Calculations on substitutional sulfur on the oxygen site (S$_\text{O}$) (site 1 of 2) in Ba$_{2}$O$_{3}$Sr (space group Fddd, no. 70) (sublattice concentration 1/12) with r2SCAN yield a cell parameter a of 7.793 Å, a cell length b of 10.75 Å, a c of 24.05 Å, an average bond length at the dopant site (6 nearest neighbors) of 3.084 Å and a ΔV$_{atom}$/V$_{atom}$ of 5.543 %.
Calculations on Al$_{5}$MoTi$_{2}$ (space group P4/mmm, no. 123) with r2SCAN yield a cell parameter a of 3.869 Å and a c of 8.240 Å.